Computed values

Formula & Space group & System & Functional & Result \\
\hline
HfPtS2Se2 & No. 10 & [001]–[010] shear strain: +1.12% & HSE03 & computed band gap E_g 0.9 eV \\
Sc4SSe3Te2 & - & nanosheet & PBE & E_vac − E_CBM 5.0 eV \\
NiZn2Te3 & Imm2 & - & MACE-MPA-0 (machine-learned potential) & VRH shear modulus G 16.87 GPa; isotropic Young's modulus in the Voigt–Reuss–Hill (VRH) scheme 45.23 GPa \\
AlZn & No. 187 & - & PBE & formation energy from the elements 0.1 eV per atom \\